Relaxed structures from a DFT study of a free-standing (001) film of 8 cation layers cut from polar orthorhombic (Pca21) Hf0.5Zr0.5O2; polar axis c, Hf and Zr in alternate planes, with 2 H2O taken up on each face per 26 Å² cell, faces named by its polarization as cut

They can include metastable forms, forms that only their symmetry keeps from distorting, and reference structures, such as a clean host or a free molecule. Many lattices were held, and may come from another functional. Learned potentials proposed many of the starting structures, and made any amorphous part.

A film (8 H, 8 Hf, 36 O and 8 Zr atoms), relaxed in r2SCAN+rVV10:
60
Lattice="5.0381 0 0 -0.0016 5.2489 0 0 0 36.4" pbc="T T F"
H 2.474 1.234 7.011
H 4.933 1.246 7.296
H 1.35 2.962 7.746
O 2.915 0.958 7.819
H 3.952 4.886 7.851
O 2.071 3.586 7.958
O 0.35 1.584 8.076
O 4.653 4.258 8.135
Zr 3.684 2.606 9.118
Hf 1.313 5.176 9.132
O 2.282 1.426 10.262
O 2.756 4.091 10.318
O 4.752 1.976 10.699
O 0.275 4.609 10.738
Hf 3.652 0.345 11.656
Zr 1.378 2.962 11.664
O 2.694 1.874 12.782
O 2.374 4.505 12.826
O 4.882 0.648 13.254
O 0.183 3.276 13.281
Zr 3.91 2.195 14.41
Hf 1.114 4.812 14.417
O 2.556 0.75 15.427
O 2.454 3.388 15.437
O 0.016 0.993 15.762
O 4.997 3.634 15.782
Zr 1.342 2.218 16.831
Hf 3.674 4.857 16.811
O 2.348 0.821 18.004
O 2.718 3.465 17.998
O 4.824 0.228 18.363
O 0.266 2.858 18.411
Zr 3.676 1.88 19.365
Hf 1.378 4.503 19.356
O 2.691 0.305 20.506
O 2.338 2.939 20.482
O 0.14 4.149 20.943
O 4.888 1.513 20.965
Hf 3.948 0.005 22.114
Zr 1.108 2.628 22.106
O 2.532 1.404 23.1
O 2.533 4.046 23.095
O 0.015 1.191 23.496
O 0.01 3.834 23.485
Zr 3.622 2.609 24.482
Hf 1.427 5.229 24.476
O 2.67 1.082 25.636
O 2.351 3.712 25.618
O 4.868 2.291 26.111
O 0.158 4.924 26.087
Hf 3.908 0.741 27.236
Zr 1.138 3.362 27.238
O 2.842 2.432 28.125
O 2.221 5.069 28.125
H 1.6 0.526 28.4
H 3.455 3.148 28.398
O 0.338 1.655 28.545
O 4.687 4.303 28.529
H 0.038 1.998 29.389
H 4.97 4.65 29.378

A film (8 H, 8 Hf, 36 O and 8 Zr atoms), relaxed in r2SCAN+rVV10:
60
Lattice="5.0381 0 0 -0.0016 5.2489 0 0 0 36.4" pbc="T T F"
H 2.583 3.887 7.015
H 0.105 3.891 7.245
H 3.693 0.338 7.744
O 2.117 3.603 7.805
H 1.093 2.258 7.862
O 2.959 0.949 7.957
O 4.707 4.23 8.034
O 0.405 1.626 8.166
Zr 3.729 2.56 9.146
Hf 1.36 5.214 9.093
O 2.254 1.431 10.314
O 2.717 4.062 10.264
O 0.222 4.599 10.645
O 4.707 1.975 10.772
Hf 3.631 0.327 11.654
Zr 1.36 2.962 11.657
O 2.653 1.86 12.799
O 2.338 4.497 12.803
O 4.851 0.633 13.251
O 0.151 3.277 13.272
Zr 3.885 2.188 14.402
Hf 1.09 4.807 14.416
O 2.536 0.741 15.428
O 2.434 3.383 15.427
O -0.001 0.99 15.755
O 4.979 3.63 15.779
Zr 1.327 2.213 16.826
Hf 3.66 4.853 16.808
O 2.335 0.819 18.003
O 2.705 3.461 17.992
O 4.812 0.227 18.358
O 0.255 2.856 18.408
Zr 3.665 1.878 19.362
Hf 1.369 4.502 19.351
O 2.683 0.304 20.503
O 2.329 2.94 20.478
O 0.134 4.152 20.94
O 4.878 1.517 20.963
Hf 3.941 0.007 22.111
Zr 1.101 2.631 22.103
O 2.525 1.406 23.097
O 2.526 4.048 23.091
O 0.009 1.194 23.493
O 0.005 3.837 23.483
Zr 3.617 2.612 24.478
Hf 1.422 5.233 24.473
O 2.664 1.087 25.633
O 2.347 3.716 25.615
O 4.861 2.295 26.107
O 0.153 4.929 26.083
Hf 3.901 0.745 27.233
Zr 1.133 3.365 27.233
O 2.836 2.435 28.122
O 2.216 5.072 28.124
H 1.594 0.53 28.397
H 3.45 3.151 28.395
O 0.333 1.658 28.539
O 4.682 4.307 28.523
H 0.035 2 29.385
H 4.965 4.651 29.373
